Computed values

Crystal; Symmetry; Method; Remark; Ratio of bulk to shear moduli (K/G); Longitudinal sound velocity vL [km/s]; S-wave velocity VS [km/s]; Average elastic wave velocity vm [km/s]; Debye temperature (ΘD) [K]; Minimum lattice thermal conductivity κ_min [W m⁻¹ K⁻¹]
InPS4; P21/c; r²SCAN+rVV10; -; 1.64; 3.03; 1.76; 1.95; 201; 0.43
BaPd6In4; P-6m2; DFT (r2SCAN); metallic, and in good metals electrons carry most of the heat; 4.77; 3.73; 1.51; 1.71; 187; 0.51
TaNb5C6; C2/m; DFT (r2SCAN); metallic, and in good metals electrons carry most of the heat; 1.46; 8.28; 4.96; 5.48; 729; 2.0
CaRhSn; Pnma; DFT (r2SCAN); metallic, and in good metals electrons carry most of the heat; 3.14; 4.23; 2.00; 2.25; 240; 0.59
Zr4BiSb; I4mm; DFT (r2SCAN); metallic, and in good metals electrons carry most of the heat; 4.15; 4.16; 1.78; 2.01; 209; 0.53
Ca2RhGa2; C2/m; DFT (r2SCAN); metallic, and in good metals electrons carry most of the heat; 2.14; 4.36; 2.34; 2.62; 277; 0.64
MgPd5Bi; P4/mmm; DFT (r2SCAN); metallic, and in good metals electrons carry most of the heat; 2.95; 4.24; 2.05; 2.31; 265; 0.69
sodium sulfate-V; -; DFT (r2SCAN); -; 1.93; 5.49; 3.04; 3.39; 435; 1.2